Computed values

The (V_Si + Al_Si) complex in diamond cubic Si (charge 0, spin 1/2, about C2h symmetry, nucleus: Si with 3 Si at 2.36 to 2.40 Å and 1 Al at 2.77 Å, with the most spin, mean of 2 alike) was studied in DD-PBE0 on HSE06 geometries (remark: sensitive to the k-mesh), where its net unpaired spin inside the atomic Voronoi polyhedron equals 0.153 electrons.
Interstitial C in monoclinic HfO2 in P21/c (charge -1, spin 1/2, about C1 symmetry, nucleus: C with 1 O at 1.43 Å and 3 Hf at 2.17 to 2.51 Å, part of the defect and with the most spin) was studied in r²SCAN on HSE06 geometries (remark: this charge is never the stable one), where its net unpaired spin inside the atomic Voronoi polyhedron equals 0.590 electrons.
The Cu_Ti defect in anatase (TiO2) (charge +1, spin 2, about Cs symmetry, nucleus: Ti with 6 O at 1.84 to 2.28 Å, 3.32 Å from the atom with the most spin) was studied in r²SCAN on HSE06 geometries (remark: a lower, rearranged state exists), where its net unpaired spin inside the atomic Voronoi polyhedron equals -0.041 electrons.
Within DD-PBE0 on HSE06 geometries, interstitial Ga in zinc-blende GaP in F-43m (charge +2, spin 1/2, about Td symmetry, nucleus: P with 4 Ga at 2.34 to 2.37 Å, 5.96 Å from the atom with the most spin, mean of 12 alike) is found to have a net unpaired spin inside the atomic Voronoi polyhedron of 0.010 electrons.
The V_Zr defect in ordered Hf0.5Zr0.5O2 in Pc, no. 7 (polar orthorhombic phase, Hf and Zr in alternate (001) planes, charge -1, spin 1/2, about C1 symmetry, nucleus: Hf with 7 O at 2.05 to 2.32 Å, 4.18 Å from the atom with the most spin) was studied in PBEsol on HSE06 geometries (remark: the state is in doubt), where its net unpaired spin inside the atomic Voronoi polyhedron equals 0.000 electrons.
O on C's site next to O on C's site in 4H-SiC in P63mc (4H polytype, charge -1, spin 1/2, on the hexagonal site of C and the hexagonal site of C, about C1 symmetry, nucleus: Si with 1 O at 1.86 Å and 3 C at 1.92 to 1.94 Å, with the most spin) was studied in DD-PBE0 on HSE06 geometries, where its net unpaired spin inside the atomic Voronoi polyhedron equals 0.229 electrons.
The (H_i + V_Si) complex in α-quartz SiO2 (charge -2, spin 1/2, about C1 symmetry, nucleus: Si with 4 O at 1.60 to 1.68 Å, 3.86 Å from the atom with the most spin) was studied in DFT-HSE06, where its net unpaired spin inside the atomic Voronoi polyhedron equals 0.001 electrons, its PAW-sphere p spin population of the atom equals 0.001 electrons and its d contribution to the site's PAW-sphere spin magnetisation equals 0.001 electrons.
The (V_In + F_O) complex in bixbyite In2O3 (charge -1, spin 1/2, on the In site with 6 O at a mean 2.19 Å, about C1 symmetry, nucleus: In with 6 O at 2.05 to 2.28 Å, 2.28 Å from the atom with the most spin) was studied in r²SCAN on HSE06 geometries (remark: this charge is never the stable one), where its net unpaired spin inside the atomic Voronoi polyhedron equals -0.005 electrons.
Within DFT-HSE06, the (V_Ge + B_Ge) complex in diamond-cubic Ge (at the measured lattice, charge 0, spin 1/2, about Cs symmetry, nucleus: Ge with 4 Ge at 2.45 to 2.48 Å, 5.95 Å from the atom with the most spin, mean of 2 alike) (remark: sensitive to the k-mesh) is found to have a net unpaired spin inside the atomic Voronoi polyhedron of 0.027 electrons, a Ns↑ − Ns↓ in the atom's PAW sphere of 0.005 electrons and a PAW-sphere p spin population of the atom of 0.012 electrons.
Within DD-PBE0 on HSE06 geometries, C on Si's site next to a vacancy of N in β-Si3N4 in P63/m (charge 0, spin 1/2, on the N site with 3 Si at a mean 1.73 Å, about Cs symmetry, nucleus: Si with 4 N at 1.73 to 1.74 Å, 5.17 Å from the atom with the most spin, mean of 2 alike) is found to have a net unpaired spin inside the atomic Voronoi polyhedron of 0.002 electrons.
The (V_Sn + F_O) complex in rutile SnO2 (charge -2, spin 1/2, about C1 symmetry, nucleus: Sn with 6 O at 2.03 to 2.07 Å, 3.95 Å from the atom with the most spin) was studied in DD-PBE0 on HSE06 geometries, where its net unpaired spin inside the atomic Voronoi polyhedron equals 0.000 electrons.
Within DD-PBE0 on HSE06 geometries, Ga on As's site in zinc-blende GaAs in F-43m (charge -1, spin 1/2, about C3v symmetry, nucleus: Ga with 4 Ga at 2.38 to 2.55 Å, part of the defect and with the most spin) is found to have a net unpaired spin inside the atomic Voronoi polyhedron of 0.209 electrons.
The (V_O + Cl_O) complex in monoclinic ZrO2 in P21/c, no. 14 (charge -2, spin 1/2, on the O site with 4 Zr at a mean 2.21 Å and the O site with 3 Zr at a mean 2.09 Å, about C1 symmetry, nucleus: Zr with 7 O at 2.06 to 2.25 Å, 3.44 Å from the atom with the most spin) was studied in PBEsol on HSE06 geometries, where its net unpaired spin inside the atomic Voronoi polyhedron equals 0.016 electrons.
The (F_i + Si_Ga) complex in InGaZnO4 in P2/m, no. 10 (Ga and Zn ordered in rows, charge +1, spin 1/2, about C1 symmetry, nucleus: Si with 4 O at 1.64 to 1.68 Å, part of the defect, 4.23 Å from the atom with the most spin) was studied in PBEsol on HSE06 geometries (remark: a lower, rearranged state exists), where its net unpaired spin inside the atomic Voronoi polyhedron equals 0.000 electrons.
The (V_Si + O_N) complex in sinoite (Si2N2O) (charge -2, spin 1/2, about C1 symmetry, nucleus: Si with 2 O at 1.65 to 1.67 Å and 2 N at 1.66 to 1.75 Å, part of the defect, 1.66 Å from the atom with the most spin) was studied in DD-PBE0 on HSE06 geometries, where its net unpaired spin inside the atomic Voronoi polyhedron equals 0.010 electrons.
The F_i defect in zinc-blende Si0.5Ge0.5 (an ordered alloy, charge 0, spin 1/2, about Cs symmetry, nucleus: Ge with 4 Si at 2.38 to 2.41 Å, 3.27 Å from the atom with the most spin, mean of 2 alike) was studied in r²SCAN on HSE06 geometries (remark: this charge is never the stable one), where its net unpaired spin inside the atomic Voronoi polyhedron equals 0.013 electrons.
The (V_N + Fe_Ga) complex in hexagonal GaN (charge +3, spin 5/2, about C3v symmetry, nucleus: Fe with 4 N at 1.90 to 2.33 Å and 3 Ga at 2.71 Å, part of the defect and with the most spin) was studied in DFT-HSE06, where its net unpaired spin inside the atomic Voronoi polyhedron equals 4.077 electrons, its Ns↑ − Ns↓ in the atom's PAW sphere equals 0.037 electrons, its PAW-sphere p spin population of the atom equals 0.080 electrons and its d contribution to the site's PAW-sphere spin magnetisation equals 3.856 electrons.
The Cr_Ga defect in monoclinic Ga2O3 (charge +2, spin 1/2, on the Ga site with 4 O at a mean 1.84 Å, about Cs symmetry, nucleus: O with 1 Cr at 1.69 Å and 1 Ga at 2.14 Å, 1.69 Å from the atom with the most spin) was studied in r²SCAN on HSE06 geometries, where its net unpaired spin inside the atomic Voronoi polyhedron equals -0.008 electrons.